{"compound": "monoclinic BaSr6PbBe4Ti7O26", "space_group": "Cm, monoclinic", "method": "DFT (r2SCAN)", "net magnetization [μB per atom]": 0.00}